DFT results

Within RPBE + a wind-force scattering model, the hop of a single Pd impurity into an adjacent Ag vacancy in Ag in Fm-3m (2.9 Å hop along (0, 0.5, 0.5) in fractional coordinates) (remark: the same calculation in r2SCAN missed its lab check) is found to have a wind effective valence times resistivity, K, with the current parallel to the atomic jump (negative sign for a wind force along the electron flow) of -106 μΩ·cm.
An O atom (bonded to 1 Ga and 3 Zn; to 1 Ga and 2 Zn without the defect; 2.20 Å from the defect) at an O vacancy (charge +2; the missing O was bonded to 2 In and 2 Zn; nearest metals Zn at 2.0 Å, In at 2.2 Å, In at 2.5 Å, Zn at 2.6 Å and Ga at 3.1 Å) in amorphous InGaZnO4 was studied in HSE06 on r²SCAN geometries (remark: such values missed their lab check; a learned potential made the glass; includes a lasting rearrangement of the glass), where its ¹⁷O quadrupole coupling C_Q (eQV_zz/h) equals 1.88 MHz.
Within r2SCAN, an unsupported 1.84-nm-thick nanosheet with (010) faces, made of NiSi in Pnma (11 ML, T = 300 K, I ∥ [100]) (remark: not checked against measurements) is found to have a ballistic Landauer conductance per width of 14.5 G₀/nm, a G_ballistic/A of 0.610 ×10¹⁵ S/m², a ratio of ballistic conductance per cross-sectional area to that of the bulk of 0.943 and a σ/σ_bulk in the constant relaxation time approximation with τ = τ_bulk of 0.712.
The band of the bend of OH bonded to two Zr (the highest in wavenumber of 4 such; one mode per cell) at the reacting site after the step O-H* + MoO2Cl2 → O-MoO2Cl* + HCl on hydroxylated monoclinic ZrO2(-111), with 4.5 bridging OH per nm² (1.3 nm² cell) was studied in PBEsol (remark: not checked against measurements; the product may have lower forms; rough, from few k-points), where its absolute IR intensity A per cell (E ∥ surface, both directions summed) equals 140 km/mol.
Within r²SCAN+rVV10, the reaction SiCl2(g) + Cl* → SiCl3* (insertion in a surface bond) at a surface Si atom on Cl-terminated Si(110) (lateral cell area of 1.25 nm²) (remark: includes the strain of a crowded layer) is found to have a formed Si-Si bond length in the final state (FS) of 2.56 angstrom and an interatomic distance of the newly created Si-Cl bond in the reaction product of 2.04 angstrom.
Within rev-vdW-DF2//r²SCAN+rVV10, the reaction [C4H9S]* + GaMe3 → Me* + [C4H9S]GaMe2 (GaMe3 = trimethylgallium) at a full inhibitor layer of butanethiol (bound by BuSH → C4H9S* + ½ H2; 5.9 per nm²), less one molecule per cell, on Mo(110) (clean surface) (slab cell with a surface area of 1.54 nm²) (remark: not checked against measurements) is found to have a net reaction energy with reactants and products at infinite separation of 1.12 eV.
Within TASK, oxygen vacancy with 2 incorporated hydrogen atoms near the interface of amorphous Al2O3 on amorphous InGaZn4O7 (1.0 angstroms inside the InGaZn4O7 (amorphous) from interface 1) (remark: one site in one model; the glass itself may hold the carrier; the same calculation in HSE06 missed its lab check) is found to have an Et − Ev (+2/0), a-InGaZn4O7 of 2.17 eV.
An O atom (bonded to 1 In, 1 Ga and 1 Zn; 3.91 Å from the defect) at an O vacancy holding two H (charge +2; as one H on metal and a hydroxyl; the missing O was bonded to 1 In, 1 Ga and 1 Zn; nearest metals Ga at 2.1 Å, Zn at 2.5 Å, In at 2.7 Å, Zn at 3.3 Å and Ga at 3.5 Å) in amorphous In-Ga-Zn oxide (In:Ga:Zn = 1:3:6) was studied in r2SCAN (remark: not checked against measurements; a learned potential made the glass; without the cell's charged background, about 0.2 eV higher per unit of positive charge; with the core hole its sign may differ), where its initial-state O 1s core-level binding energy shift relative to the O average in the defect-free film equals 0.27 eV and its defect-induced initial-state shift in the O 1s binding energy of the same atom equals 0.25 eV.
Within transition-state theory on r²SCAN+rVV10, (cyclopentadienyl)tris(dimethylamido)hafnium adsorbed on a full inhibitor layer of iodoethane (bound by EtI → C2H4* + I* + ½ H2; 2.7 per nm²) on W(110) (clean surface) (slab cell with a surface area of 1.48 nm²) (remark: not checked against measurements; with estimated vibrations) is found to have an Arrhenius activation energy for molecular desorption (250 °C) of 0.66 eV, a log10 of the desorption prefactor of the molecularly adsorbed species in s⁻¹ at 250 °C of 19.1, a 150 °C rate constant for desorption as the intact molecule, as log10(k/s⁻¹) of 11.3 and a 250 °C rate constant for desorption as the intact molecule, as log10(k/s⁻¹) of 12.8.
the gas-phase dissociative ionization e⁻ + InBr3(NHMe2) → InBr2(NHMe2) + Br⁺ + 2 e⁻ was studied in r²SCAN-D4//ωB97X-D3(BJ) (remark: not checked against measurements), where its thermodynamic threshold (T = 0 K) equals 15.29 eV.
an O vacancy with added 2 H near the interface of amorphous SiO2 on amorphous InGaZnO4 (1.6 Å into the amorphous SiO2 from interface 1) was studied in HISS (remark: one site in one model; the passivant doesn't stay bonded at the defect; includes a wider rearrangement of the stack; its depth differs with its charge; not checked against measurements), where its defect passivation energy, H2 molecule reference, mid-gap Fermi level of amorphous InGaZnO4 (negative = energy released) equals -3.19 eV.
Within r²SCAN-D4//ωB97X-D3(BJ), the gas-phase dissociative ionization e⁻ + Ta(NEt)F3 → Ta(NEt)F2 + F⁺ + 2 e⁻ (remark: not checked against measurements) is found to have a thermodynamic threshold (T = 0 K) of 24.04 eV.
an N dangling bond (backed by two Si) near the interface of nitrided SiO2 on Si(110) (0.2 Å into the Si from interface 2, Fermi level at the VBM of Si, against H2 molecules) was studied in HSE06 (remark: one site in one model; the defect moves or rebonds away from this site; not checked against measurements), where its formation energy relative to the H-passivated site (q = +1) equals 0.56 eV and its formation energy relative to the H-passivated site (q = 0) equals 1.15 eV.
Within r2SCAN, polar orthorhombic (Pca21) Hf0.5Zr0.5O2 with Sc on 6.25% of the cation sites and Ta on 6.25% of the cation sites (stress-free, one quasi-random Hf14Zr14Sc2Ta2O64 cell, uniform polarization reversal with the polar and spacer layers swapping roles) (remark: the same calculation in r2SCAN+rVV10 missed its lab check; another path to the same state is lower; real films switch at far lower fields) is found to have an intrinsic coercive field from max. dE/dP along the path, forward switching of 14.2 MV/cm and an intrinsic Ec from the steepest slope of the path (backward) of 12.1 MV/cm.
Within r²SCAN + SOC + Boltzmann transport with a constant mean free path, CsHg2 in Imma (crystal structure from r²SCAN, cell edges a, b, c in order of increasing length) (remark: the same calculation in r2SCAN missed its lab check) is found to have an apparent Hall density at T = 295 K based on the magnitude of the average RH of 4.35 ×10²² cm⁻³ and a carrier Hall mobility normalised to a mean free path of 1 nm at 295 K of 0.428 cm²/Vs.
an isolated neutral Ge–Br atom pair (μ < 0 if Br is δ−, lowest-energy electronic solution found) was studied in scalar-relativistic r²SCAN, where its dipole moment μ at an interatomic distance of 0.25 Å equals -0.50 D, its dipole moment μ at an interatomic distance of 0.3 Å equals 3.37 D, its dipole moment μ at an interatomic distance of 0.35 Å equals 3.00 D, its dipole moment μ at an interatomic distance of 0.4 Å equals 2.38 D, its dipole moment μ at an interatomic distance of 0.45 Å equals 1.42 D and its dipole moment μ at an interatomic distance of 0.5 Å equals 0.87 D.